Compound, Space group, System, Theory, Result
Au-Cu-Sn compound AuCuSn2, Pnnm, +2% uniaxial strain along [010], DFT (LDA), density of states within about 0.2 eV of the Fermi energy 0.330 states/eV per atom
InGaAlP3 (indium gallium aluminum phosphide), Cm, -, DFT-PBEsol, smallest first-neighbour distance of indium 2.517 Å; longest In bond length in the first coordination shell 2.545 Å